First-principles data

When an O vacancy near the interface of orthorhombic HfO2(100) on amorphous SiO2 (4.6 Å into the amorphous SiO2 from interface 2, at a site bonded to 2 Si) is calculated with TASK (remark: one site in one model; shallow levels aren't counted), the most stable charge state for EF at the valence band maximum of orthorhombic HfO₂ is 2 e and the lowest-energy charge state with the Fermi level at the conduction-band minimum of orthorhombic HfO₂ is 0.00 e.